First-principles data

formula & case & theory & remark & isotropic hyperfine interaction with the ²⁹Si nucleus [MHz] & ²⁹Si anisotropic hyperfine parameter b (with A∥ = a + 2b) [MHz] \\
\hline
4H-SiC & (Mg$_{\mathrm{Si}}$–Sc$_{\mathrm{Si}}$) defect complex, 4H polytype, charge 0, spin 3/2, on the hexagonal site of Si and the quasi-cubic site of Si, about Cs symmetry, nucleus: Si with 4 C at 1.82 to 1.88 Å, 3.95 Å from the atom with the most spin, mean of 2 alike & r2SCAN on HSE06 geometries & the ground state is unsure; the isotropic part lacks core polarization & 8.29 & -0.56 \\